- junction between Ba0.5Pb0.5Zr0.75Hf0.25O3 and PbSnO3, (001) orientation, at the in-plane lattice constant of SrHfO3: a dielectric-dependent hybrid+SOC (remark: this method failed a lab check: barrier for electrons) conduction band lineup (PbSnO3 measured from Ba0.5Pb0.5Zr0.75Hf0.25O3) -1.13 eV
- LiBr(100) [Fm-3m] deposited on Cu2ZnSnS4(001) [I-4], fit 2: r2SCAN+rVV10 work of separation W_sep 0.524 J/m^2, shortest interatomic distance across the interface 2.57 Å, interfacial dipole shift -0.855 eV
- Cu3TaS4(110) [P-43m] deposited on WS2(0001) [P63/mmc]: r2SCAN+rVV10 work of separation W_sep 0.382 J/m^2, shortest interatomic distance across the interface 2.20 Å, interfacial dipole shift 0.456 eV
- Pd3Sn(111) [Pm-3m] deposited on KAlF4(102) [P4/mbm]: r2SCAN+rVV10 (remark: this method failed a lab check: work of separation) work of separation W_sep 0.272 J/m^2
- Mg2Sc2O5/GaN: dielectric-dependent PBE0 (remark: a learned potential made the glass) calculated E_g (insulator) 5.77 eV
- Fe5Ni (P-3m1): DFT-r2SCAN compression modulus 183 GPa
- AgI(100) [F-43m] deposited on BaAgP(10-10) [P63/mmc]: r2SCAN+rVV10 work of separation W_sep 1.04 J/m^2, shortest interatomic distance across the interface 2.48 Å, interfacial dipole shift 1.04 eV
- Ca(110) [Fm-3m] deposited on LiBr(110) [Fm-3m], fit 3: r2SCAN+rVV10 (remark: this method failed a lab check: work of separation) work of separation W_sep 0.701 J/m^2